## Y2Pd6In (P-3m1)
DFT-PBEsol results
incompressibility: 127 GPa

## Fe2Rh8Zn2Sn3Pb (I4/mmm)
MACE-MPA-0 (machine-learned potential) results
incompressibility: 169 GPa

## Cd5HgS3TeSe2 (Cm)
PET-OMAD-S (machine-learned potential) results
incompressibility: 53 GPa

## CaMg11Pd (C2/m)
PET-OMAD-S (machine-learned potential) results
incompressibility: 39 GPa